crystal, space group, system, functional, remark, result
Ge2Si, "P3m1, No. 156", under biaxial strain of +3% in the (0001) plane, GFN1-xTB (tight binding), -, elastic strain energy 18.25 meV/atom; average in-plane stress (tensile positive) 3.886 GPa
TaNb2VO10, "Pm, No. 6", uniaxial strain ∥ [100]: -1%, CHGNet 0.3.0 (machine-learned potential), -, elastic strain energy 0.512 meV/atom; uniaxial tensile stress (negative in compression) -1.193 GPa
rock-salt SnTe, "Fm-3m, No. 225", uniaxial strain ∥ [110]: +1.6%, vdW-DF-cx, -, elastic strain energy 0.958 meV/atom; uniaxial tensile stress (negative in compression) 0.608 GPa
WO3, "Pm-3m, No. 221", under biaxial strain of +1% in the (001) plane, DFT-PBE, -, elastic strain energy 4.874 meV/atom; average in-plane stress (tensile positive) 6.159 GPa
ordered GeSe0.375Te0.625, "Cm, No. 8", under biaxial strain of +3% in the (001) plane, PET-OMAD-S (machine-learned potential), -, elastic strain energy 7.778 meV/atom; average in-plane stress (tensile positive) 1.623 GPa
α-Zn3P2, -, uniaxial strain ∥ [110]: -2%, MACE-MPA-0+D3(BJ) (machine-learned potential), -, elastic strain energy 1.258 meV/atom; uniaxial tensile stress (negative in compression) -1.105 GPa
Na2Be2O3, "P21/c, No. 14", [001]–[010] shear strain: +3.38%, DFT-PBEsol, -, elastic strain energy 2.721 meV/atom; τ 2.867 GPa
YSc2N3, "I4/mmm, No. 139", under biaxial strain of +2.4% in the (001) plane, rev-vdW-DF2, -, elastic strain energy 16.51 meV/atom; average in-plane stress (tensile positive) 8.361 GPa
ordered Zr0.5Ti0.5O2, "Cm, No. 8", +1.6% axial strain along [010] at fixed cross-section, PET-OMAD-S (machine-learned potential), -, elastic strain energy 2.438 meV/atom; uniaxial tensile stress (negative in compression) 3.613 GPa
α-cristobalite SiO2, -, uniaxial strain ∥ [110]: +2%, non-SCC DFTB (tight binding), -, elastic strain energy 1.069 meV/atom; uniaxial tensile stress (negative in compression) 1.285 GPa
SnGeS2, -, "sheet, +1.5% uniaxial strain in its plane, at right angles to a shortest lattice vector", rev-vdW-DF2, -, elastic strain energy 0.189 meV/atom; uniaxial stress (tension positive) 0.300 N/m
InSbTe3, -, "freestanding sheet, both in-plane lattice constants changed by +0.8%", MACE-MPA-0 (machine-learned potential), -, elastic strain energy 0.823 meV/atom; average in-plane stress (tensile positive) 0.504 N/m
GeBiSbSe4, "R3m, No. 160", under biaxial strain of -0.75% in the (0001) plane, PET-OMat-S (machine-learned potential), doubtful: it relaxed to a cell whose proportions differ from the given one's by over 8%, elastic strain energy 0.536 meV/atom; average in-plane stress (tensile positive) -0.428 GPa
ordered Hf0.5Zr0.5S2, "P-3m1, No. 164", under biaxial strain of +0.8% in the (0001) plane, MACE-MPA-0+D3(BJ) (machine-learned potential), -, elastic strain energy 1.581 meV/atom; average in-plane stress (tensile positive) 1.414 GPa
α-WSi2, -, -3.6% axial strain along [001] at fixed cross-section, PET-MAD-S 1.6 (machine-learned potential), -, elastic strain energy 29.49 meV/atom; uniaxial tensile stress (negative in compression) -20.74 GPa
Mg5ZnO6, "C2/m, No. 12", +2.4% biaxial (001) strain at constant perpendicular cell length, rigid-ion Morse (force field), -, elastic strain energy 12.65 meV/atom; average in-plane stress (tensile positive) 8.301 GPa
InGaSb2, P3m1, "-3.6% uniaxial strain along [11-20], other dimensions held", MACE-MPA-0 (machine-learned potential), -, elastic strain energy 10.34 meV/atom; uniaxial tensile stress (negative in compression) -2.839 GPa
Pt2Pb7Sn, Cm, "+1% biaxial strain in the (001) plane, other dimensions held", DFT-PBEsol, -, elastic strain energy 2.211 meV/atom; average in-plane stress (tensile positive) 1.329 GPa
ErS, Fm-3m, -1.2% uniaxial strain along [001], MACE-MPA-0 (machine-learned potential), not the ground state, elastic strain energy 2.104 meV/atom; uniaxial tensile stress (negative in compression) -2.821 GPa
ordered MoS1.5Se0.5, -, "freestanding sheet, both in-plane lattice constants changed by +1.2%", DFT-PBEsol, -, elastic strain energy 3.960 meV/atom; average in-plane stress (tensile positive) 1.915 N/m
SnSe, -, "sheet, +1.5% biaxial strain in its plane", MACE-MPA-0 (machine-learned potential), -, elastic strain energy 3.234 meV/atom; average in-plane stress (tensile positive) 0.711 N/m
ordered Ba0.5Sr0.5TiO3, "Fm-3m, No. 225", +3% biaxial (001) strain at constant perpendicular cell length, WC, -, elastic strain energy 27.30 meV/atom; average in-plane stress (tensile positive) 10.99 GPa
PdAuSn8, "C222, No. 21", under biaxial strain of -2.25% in the (001) plane, DFT-r2SCAN, doubtful, elastic strain energy 10.16 meV/atom
tetragonal BaTiO3, P4mm, +5.4% shear strain between [110] and [001], rev-vdW-DF2, "doubtful: the cells may differ in a second way, such as a distortion that only some of them made, so their differences needn't come from the stated change", elastic strain energy 9.617 meV/atom; τ 5.324 GPa
In4Al2N3As3, "Pmm2, No. 25", -3% biaxial (001) strain at constant perpendicular cell length, DFT-PBEsol, doubtful, elastic strain energy 24.03 meV/atom
C, "R-3m, No. 166", under biaxial strain of +2.4% in the (0001) plane, GFN1-xTB (tight binding), -, elastic strain energy 43.04 meV/atom; average in-plane stress (tensile positive) 31.15 GPa
Co2Ni2Cu4Al7, P3m1, "-3.6% biaxial strain in the (0001) plane, other dimensions held", EAM (force field), -, elastic strain energy 31.35 meV/atom; average in-plane stress (tensile positive) -9.687 GPa
MgZn4CdO6, P3m1, "+1.6% biaxial strain in the (0001) plane, other dimensions held", PET-OMAD-S+D3(BJ) (machine-learned potential), -, elastic strain energy 5.566 meV/atom; average in-plane stress (tensile positive) 4.409 GPa
AuAg9In2, "Cmmm, No. 65", under biaxial strain of -1.2% in the (001) plane, PET-OMAD-S (machine-learned potential), -, elastic strain energy 1.542 meV/atom; average in-plane stress (tensile positive) -1.268 GPa
NiHI, "P63/mmc, No. 194", uniaxial strain ∥ [0001]: +0.75%, DFT-PBE, -, elastic strain energy 0.340 meV/atom; uniaxial tensile stress (negative in compression) 0.882 GPa
ZrTe2, -, "sheet, +3% biaxial strain in its plane", DFT (LDA), -, elastic strain energy 11.68 meV/atom; average in-plane stress (tensile positive) 1.220 N/m
LiNbO2, "P63/mmc, No. 194", under biaxial strain of +1% in the (0001) plane, MACE-MPA-0 (machine-learned potential), -, elastic strain energy 2.864 meV/atom; average in-plane stress (tensile positive) 4.490 GPa